1. clean (110) facet of W, tetrakis(tert-butoxo)hafnium adsorbed on a full inhibitor layer of butylphosphonic acid (bound by BuPO3H2 → PC4H10O3* + ½ H2; 5.4 per nm²), less one molecule per cell,, 1.48 nm² cell: r2SCAN+rVV10 (remark: not checked against measurements; the reference layer relaxed to a lower form) molecular adsorption energy (negative if bound) -0.86 eV
2. clean (0001) facet of Ru, RuO4 adsorbed on a full inhibitor layer of benzotriazole (bound by benzotriazole → C6H5N3*; 1.9 per nm²), 1.57 nm² cell: rev-vdW-DF2//r2SCAN+rVV10 (remark: not checked against measurements) molecular adsorption energy (negative if bound) -3.28 eV
3. model native oxide of Mo: a-MoO3, 4.1 OH nm⁻², tetrakis(dimethylamido)hafnium adsorbed on a full inhibitor layer of (dimethylamino)trimethylsilane (bound by SiMe3(NMe2) + H* → SiC3H9* + C2H7N; 2.7 per nm²), 1.46 nm² cell: HSE06-D3(BJ)//r2SCAN+rVV10 (remark: not checked against measurements; one patch of a glass that a learned potential made) molecular adsorption energy (negative if bound) -0.88 eV
4. amorphous Si3N4 with surface densities of 4.3 NH2 and 4.3 NH per nm², Mo(CO)6 adsorbed on a full inhibitor layer of acetic acid (bound by AcOH + NH2* → C2H3O2* + NH3; 4.3 per nm²), less one molecule per cell,, 1.16 nm² cell: HSE06-D3(BJ)//r2SCAN+rVV10 (remark: not checked against measurements; one patch of a glass that a learned potential made; the slab has a lower form) molecular adsorption energy (negative if bound) -0.65 eV
5. amorphous HfO2 surface bearing 6.7 OH groups per nm², tetrakis(ethylmethylamido)hafnium adsorbed on a full inhibitor layer of butylphosphonic acid (bound by BuPO3H2 + OH* → PC4H10O3* + H2O; 3.3 per nm²), 1.19 nm² cell: r2SCAN+rVV10 (remark: not checked against measurements; one patch of a glass that a learned potential made) molecular adsorption energy (negative if bound) -0.80 eV
6. clean p(2×2)-reconstructed Si(100) surface with asymmetric dimers, (tert-butyl)phosphine adsorbed, 1.18 nm² cell: rev-vdW-DF2//r2SCAN+rVV10 (remark: this method missed its lab check on desorption) molecular adsorption energy (negative if bound) -1.61 eV
7. clean (001) surface of C54-type TiSi2, pyridine adsorbed, 1.57 nm² cell: r2SCAN+rVV10 (remark: not checked against measurements; the slab has a lower form) molecular adsorption energy (negative if bound) -1.53 eV
8. clean (111) facet of Cu, HfCl4 adsorbed on a full inhibitor layer of trichloro(propyl)silane (bound by Si(nPr)Cl3 → SiC3H7Cl2* + Cl*; 2.0 per nm²), 1.48 nm² cell: optB88-vdW//r2SCAN+rVV10 (remark: not checked against measurements; the adsorbed precursor has a lower state, perhaps behind a barrier) molecular adsorption energy (negative if bound) -0.58 eV
9. amorphous SiO2 surface bearing 4.1 OH groups per nm², MoO2Cl2 adsorbed on a full inhibitor layer of butylphosphonic acid (bound by BuPO3H2 + OH* → PC4H10O3* + H2O; 3.4 per nm²), 1.45 nm² cell: rev-vdW-DF2//r2SCAN+rVV10 (remark: not checked against measurements; includes a rearrangement of the surface; one patch of a glass that a learned potential made; the slab has a lower form) molecular adsorption energy (negative if bound) -0.66 eV
10. clean (111) facet of Pt, MoO2Cl2 adsorbed on a full inhibitor layer of bis(dimethylamino)dimethylsilane (bound by SiMe2(NMe2)2 → SiC6H17N2* + ½ H2; 1.2 per nm²), less one molecule per cell,, 1.67 nm² cell: r2SCAN+rVV10 (remark: not checked against measurements) molecular adsorption energy (negative if bound) -1.61 eV
11. clean (100)-oriented TiN surface, tricarbonyl(trimethylenemethane)ruthenium adsorbed on a full inhibitor layer of CF3COOH (bound by CF3COOH → C2O2F3* + ½ H2; 5.6 per nm²), 1.78 nm² cell: optB88-vdW//r2SCAN+rVV10 (remark: not checked against measurements; its electronic state is in doubt) molecular adsorption energy (negative if bound) -0.37 eV
12. hydroxylated monoclinic ZrO2(-111), with 4.5 bridging OH per nm², bis(ethylcyclopentadienyl)ruthenium adsorbed on a full inhibitor layer of acetylacetone (enol) (bound by Hacac + OH* → C5H7O2* + H2O; 3.0 per nm²), less one molecule per cell,, 1.33 nm² cell: ωB97M-V//r2SCAN+rVV10 (remark: not checked against measurements; the reference layer relaxed to a lower form) molecular adsorption energy (negative if bound) -1.05 eV
13. amorphous TiO2 with 4.1 OH per nm², tetraisopropoxohafnium adsorbed, 1.46 nm² cell: ωB97M-V//r2SCAN+rVV10 (remark: not checked against measurements; one patch of a glass that a learned potential made) molecular adsorption energy (negative if bound) -3.09 eV
14. clean (110) facet of Mo, acetone adsorbed, 1.12 nm² cell: optB88-vdW//r2SCAN+rVV10 (remark: not checked against measurements; the adsorbed molecule has a nearly broken bond) molecular adsorption energy (negative if bound) -1.93 eV
15. a-Al2O3 (F coverage: 7.2 nm⁻²), MoF6 adsorbed, 1.11 nm² cell: optB88-vdW//r2SCAN+rVV10 (remark: not checked against measurements; a lower, reacted state exists; includes a rearrangement of the surface; one patch of a glass that a learned potential made; the slab has a lower form) molecular adsorption energy (negative if bound) -1.89 eV
16. clean (0001) facet of Co, HfCl4 adsorbed on a full inhibitor layer of bis(dimethylamino)dimethylsilane (bound by SiMe2(NMe2)2 → SiC6H17N2* + ½ H2; 0.7 per nm²), 1.47 nm² cell: optB88-vdW//r2SCAN+rVV10 (remark: not checked against measurements) molecular adsorption energy (negative if bound) -2.10 eV
17. OH-terminated wz-CoO(0001), 5.7 bridge-bonded OH per nm², a model for cobalt's native oxide, H2O adsorbed on a full inhibitor layer of aniline (bound by aniline + OH* → C6H6N* + H2O; 3.6 per nm²), 1.40 nm² cell: r2SCAN+rVV10 (remark: this method missed its lab check on layers' densities and losses; includes a rearrangement of the surface) molecular adsorption energy (negative if bound) -0.91 eV
18. Cu2O(100) with 5.6 bridging OH/nm² (model of native copper oxide), tricarbonyl(trimethylenemethane)ruthenium adsorbed on a full inhibitor layer of (dimethylamino)trimethylsilane (bound by SiMe3(NMe2) + H* → SiC3H9* + C2H7N; 2.8 per nm²), 1.43 nm² cell: rev-vdW-DF2//r2SCAN+rVV10 (remark: not checked against measurements) molecular adsorption energy (negative if bound) -0.28 eV